1. Ga vacancy complexed with substitutional O on the N site at the 180° (10-10) domain wall in wurtzite GaN, IDB* (zigzag) domain wall, defect charge -2, positions (0.333, 0.667, 0) and (0.333, 0.667, -0.5) in units of the non-polar parent lattice vectors, 99 Å² of wall per defect: r2SCAN on r2SCAN+rVV10 geometries (remark: not checked against measurements; the defect partly reverses its neighbours; uncorrected for its images' field, which can attract the wall) defect binding energy at the domain wall, where positive values favour binding 0.167 eV, unsigned energy difference of the defect between the two domains 0.995 eV
2. Sr_Al at the 180° (11-20) domain wall in wurtzite AlN, armchair polarity inversion boundary, -1 charge state, one defect for every 107 Å² of boundary: HSE06 on r2SCAN+rVV10 geometries (remark: not checked against measurements; a deeper place may be missing; uncorrected for its images' field, which can attract the wall) defect binding energy at the domain wall, where positive values favour binding 0.059 eV
3. Ba(Hf) substitutional point defect at the 180° domain wall with (010) wall plane in FE orthorhombic Pca2_1 Hf$_{0.5}$Zr$_{0.5}$O$_2$, for a defect in the -2 charge state at (0, 0, 0) of the nonpolar parent cell, one per 53 Å² of Pbca-like wall, tetragonal distortion inverted, polar layers in registry, cation layers alternating along c: HSE06 on r2SCAN+rVV10 geometries (remark: not checked against measurements; uncorrected for its images' field, which can attract the wall) defect binding energy at the domain wall, where positive values favour binding 0.181 eV, unsigned energy difference of the defect between the two domains 0.000 eV
4. Mg in place of Al paired with O in place of N at the 180° domain wall on (10-10) in wurtzite AlN, the zigzag inversion boundary IDB*, charge 0, defect at (0.333, 0.667, 0) and (0.333, 0.667, -0.5) of the non-polar parent's cell, one defect per 93 Å² of wall: HSE06 on r2SCAN+rVV10 geometries (remark: not checked against measurements) defect binding energy at the domain wall, where positive values favour binding -0.024 eV, unsigned energy difference of the defect between the two domains 0.512 eV
5. La_Al at the 180° (21-30) domain wall in wurtzite AlN, stepped IDB* (a kink each 2½ cells), propagating through movement of those kinks, net defect charge 0, one defect in each 82 Å² of wall: HSE06 on r2SCAN+rVV10 geometries (remark: not checked against measurements; a deeper place may be missing) defect binding energy at the domain wall, where positive values favour binding 0.073 eV
6. V_O at the 180° (100) DW in polar o-phase ZrO$_2$ (Pca2_1), wall without tetragonal-mode reversal or polar-layer shift, one q = +2 defect per 51 Å² of wall, located at (0.25, 0.75, 0.25) in the non-polar parent cell, 3-fold O site: HSE06 on r2SCAN+rVV10 geometries (remark: not checked against measurements; the defect changes its form as the wall passes; a layer can be half reversed, so the wall's places are only nominal; the wall slides freely from some places; the fixed cell favours places midway through a step; uncorrected for its images' field, which can attract the wall) defect binding energy at the domain wall, where positive values favour binding 0.441 eV
7. a proton bound to O at the 180° domain wall on (100) in polar orthorhombic (Pca21) ZrO2, with the tetragonal pattern kept and the polar layers in register, charge +1, defect at (0.25, 0.75, 0.25) of the non-polar parent's cell, 3-fold O site, one defect per 51 Å² of wall: LDA on r2SCAN+rVV10 geometries (remark: not checked against measurements; the fixed cell favours places midway through a step; uncorrected for its images' field, which can attract the wall) defect binding energy at the domain wall, where positive values favour binding 0.004 eV
8. Te in place of Hf at the 180° domain wall on (010) in polar orthorhombic (Pca21) Hf0.5Zr0.5O2, with the tetragonal pattern reversed and the polar layers in register, which is locally Pbca, cations ordered in planes that alternate along c, charge 0, defect at (0, 0, 0) of the non-polar parent's cell, one defect per 53 Å² of wall: r2SCAN+rVV10 (remark: not checked against measurements) defect binding energy at the domain wall, where positive values favour binding 0.029 eV, unsigned energy difference of the defect between the two domains 0.000 eV
9. vacancy of Pb paired with a vacancy of O at the head-to-tail 90° domain wall on (101) in tetragonal PbTiO3, charge 0, defect at (0, 0, 0) and (-0.5, 0, -0.5) of the non-polar parent's cell, one defect per 89 Å² of wall: PBEsol on r2SCAN+rVV10 geometries (remark: not checked against measurements) defect binding energy at the domain wall, where positive values favour binding 0.225 eV, unsigned energy difference of the defect between the two domains 0.004 eV
10. C_N at the 180° (11-20) domain wall in wurtzite AlN, armchair polarity inversion boundary, -1 charge state, one defect for every 107 Å² of boundary: HSE06 on r2SCAN+rVV10 geometries (remark: not checked against measurements; uncorrected for its images' field, which can attract the wall) defect binding energy at the domain wall, where positive values favour binding -0.006 eV, unsigned energy difference of the defect between the two domains 0.000 eV
11. Sc substituting for Ti at the 180° domain wall on (100) in tetragonal PbTiO$_3$, a, b lattice-matched to SrTiO$_3$, defect charge -1 e, position (0.5, 0.5, 0.5) in fractions of the non-polar parent unit cell, 1 defect/65 Å² of domain wall: HSE06 on r2SCAN+rVV10 geometries (remark: not checked against measurements; uncorrected for its images' field, which can attract the wall) defect binding energy at the domain wall, where positive values favour binding 0.128 eV, unsigned energy difference of the defect between the two domains 0.001 eV
12. N replacing a host O atom at the 180° domain wall lying in the (11-20) plane of ferroelectric LiNbO$_3$ (R3c), Y-type domain wall, defect charge -1, position (0.875, 0.25, 0.625) referred to the paraelectric parent's rhombohedral cell, one defect per 82 Å² in the wall plane: r2SCAN+rVV10 (remark: not checked against measurements; uncorrected for its images' field, which can attract the wall) defect binding energy at the domain wall, where positive values favour binding 0.083 eV, unsigned energy difference of the defect between the two domains 0.000 eV
13. polar orthorhombic Pca2₁ HfO$_2$ with Al on an Hf site paired with a vacant O site at the 180° domain wall on (010), Pbca-like DW, reversed tetragonal mode, in-register polar layers, q = +1, pair at nonpolar parent positions (0, 0, 0) and (0.25, -0.25, -0.25), O site (CN = 3), A$_{DW}$ = 53 Å² per pair: HSE06 on r2SCAN+rVV10 geometries (remark: not checked against measurements; uncorrected for its images' field, which can attract the wall) defect binding energy at the domain wall, where positive values favour binding -0.024 eV, unsigned energy difference of the defect between the two domains 0.346 eV
14. Mn in place of Ti at the 180° domain wall on (100) in tetragonal PbTiO3, with a and b clamped to SrTiO3, charge 0, defect at (0.5, 0.5, 0.5) of the non-polar parent's cell, one defect per 65 Å² of wall: PBEsol on r2SCAN+rVV10 geometries (remark: not checked against measurements) defect binding energy at the domain wall, where positive values favour binding 0.105 eV, unsigned energy difference of the defect between the two domains 0.001 eV
15. wurtzite GaN with Sc on an Ga site paired with a vacant N site at the 180° domain wall on (10-10), IDB* (zigzag) domain wall, defect charge +1, positions (0.333, 0.667, 0) and (-0.333, 0.333, 0) in units of the non-polar parent lattice vectors, 99 Å² of wall per defect: PBEsol on r2SCAN+rVV10 geometries (remark: not checked against measurements; uncorrected for its images' field, which can attract the wall) defect binding energy at the domain wall, where positive values favour binding 0.382 eV, unsigned energy difference of the defect between the two domains 0.000 eV
16. Mg replacing a host Li atom at the 180° domain wall lying in the (11-20) plane of ferroelectric LiNbO$_3$ (R3c), Y-type domain wall, defect charge +1, position (0.25, 0.25, 0.25) referred to the paraelectric parent's rhombohedral cell, one defect per 82 Å² in the wall plane: PBEsol on r2SCAN+rVV10 geometries (remark: not checked against measurements; uncorrected for its images' field, which can attract the wall) defect binding energy at the domain wall, where positive values favour binding 0.000 eV, unsigned energy difference of the defect between the two domains 0.003 eV
17. Sc in place of Ga paired with O in place of N at the 180° domain wall on (21-30) in wurtzite GaN, an IDB* with a kink every 2½ cells, whose step moves those kinks, charge +1, defect at (0.333, 0.667, 0) and (0.333, 0.667, -0.5) of the non-polar parent's cell, one defect per 87 Å² of wall: LDA on r2SCAN+rVV10 geometries (remark: not checked against measurements; uncorrected for its images' field, which can attract the wall) defect binding energy at the domain wall, where positive values favour binding 0.108 eV, unsigned energy difference of the defect between the two domains 0.307 eV
18. Fe in place of Ti paired with a vacancy of O at the head-to-tail 90° domain wall on (101) in tetragonal PbTiO3, charge +1, defect at (0.5, 0.5, 0.5) and (0.5, 0.5, 1) of the non-polar parent's cell, one defect per 89 Å² of wall: PBEsol on r2SCAN+rVV10 geometries (remark: not checked against measurements; the periodic cell distorts the wall's potential step; uncorrected for its images' field, which can attract the wall) defect binding energy at the domain wall, where positive values favour binding 0.108 eV, unsigned energy difference of the defect between the two domains 0.426 eV
19. Si(Hf) substitutional point defect at the 180° domain wall with (010) wall plane in FE orthorhombic Pca2_1 Hf$_{0.5}$Zr$_{0.5}$O$_2$, with the tetragonal pattern kept and the polar layers in register, cations ordered in planes that alternate along c, at -2% biaxial strain across the polar axis, charge 0, defect at (0, 0, 0) of the non-polar parent's cell, one defect per 53 Å² of wall: LDA on r2SCAN+rVV10 geometries (remark: not checked against measurements; the wall slides freely from some places) defect binding energy at the domain wall, where positive values favour binding 0.664 eV
20. nitrogen substituted for oxygen at the head-to-tail 90° domain wall on the (011) plane of HfO$_2$ (space group Pca2_1), a twin that exchanges b and c, by the operation (a,c,b), charge -1, defect at (0.25, 0.75, 0.75) of the non-polar parent's cell, 3-fold O site, one defect per 74 Å² of wall: r2SCAN+rVV10 (remark: not checked against measurements; the periodic cell distorts the wall's potential step; the wall slides freely from some places; uncorrected for its images' field, which can attract the wall) defect binding energy at the domain wall, where positive values favour binding 0.130 eV
21. nitrogen vacancy located in the (10-10) 180° domain wall of wurtzite-structure GaN, zigzag inversion domain boundary (IDB*), charge state q = +3, one defect per 99 Å² of wall: LDA on r2SCAN+rVV10 geometries (remark: not checked against measurements; one structure has almost no gap; uncorrected for its images' field, which can attract the wall) defect binding energy at the domain wall, where positive values favour binding 0.474 eV, unsigned energy difference of the defect between the two domains 0.000 eV
22. Hf_Al at the 180° (21-30) domain wall in wurtzite AlN, stepped IDB* (a kink each 2½ cells), propagating through movement of those kinks, net defect charge +1, one defect in each 123 Å² of wall: r2SCAN on r2SCAN+rVV10 geometries (remark: not checked against measurements; uncorrected for its images' field, which can attract the wall) defect binding energy at the domain wall, where positive values favour binding 0.031 eV, unsigned energy difference of the defect between the two domains 0.000 eV
23. Si-for-Al and C-for-N co-substitution pair at the (21-30) 180° domain wall of wurtzite-structure AlN, IDB* structure, kink-kink separation 2.5 cells, kink-mediated wall motion using the existing kinks, charge q = 0, defect at (0.333, 0.667, 0) + (0.333, 0.667, -0.5) in nonpolar-parent fractional coordinates, areal density 1/(82 Å²) on the wall: PBEsol on r2SCAN+rVV10 geometries (remark: not checked against measurements) defect binding energy at the domain wall, where positive values favour binding 0.100 eV, unsigned energy difference of the defect between the two domains 0.704 eV
24. O_N at the 180° (10-10) domain wall in wurtzite AlN, zigzag IDB* model, biaxial basal strain Δa/a = -2%, one defect (q = +1) in each 92 Å² of wall: LDA on r2SCAN+rVV10 geometries (remark: not checked against measurements; uncorrected for its images' field, which can attract the wall) defect binding energy at the domain wall, where positive values favour binding 0.152 eV, unsigned energy difference of the defect between the two domains 0.000 eV